Calculated properties

formula & system & method & remark & lower estimate of log10 of the relative uptake rate, Mo(110) vs. SiO$_2$, at T = 150 °C & lower estimate of log10 of the relative uptake rate, Mo(110) vs. SiO$_2$, at T = 250 °C & maximum log10 ratio of uptake rates, Mo(110) over SiO$_2$, at 150 °C (upper bound) & maximum log10 ratio of uptake rates, Mo(110) over SiO$_2$, at 250 °C (upper bound) \\
\hline
bare Mo(110) vs. a-SiO$_2$ (4.1 OH/nm²) & initial uptake of bis(cyclopentadienyl)dihydridomolybdenum after the inhibitor acetylacetone (enol) (100 Pa; a full layer wherever it stays), precursor pressure at the surface 10 Pa & transition-state theory on rev-vdW-DF2//r2SCAN+rVV10 (no better than guessing on published processes) & this method missed its lab check on sticking probabilities; first steps on ideal surfaces, not a film's selectivity; one patch of a glass that a learned potential made; the limits are for a further step that takes 1 s or no time; the slab has a lower form; this approach missed its lab check on selectivity; uptake on Mo(110) may be too high; uptake on SiO2 may be too high & -37.6 & -30.6 & -34.6 & -28.2 \\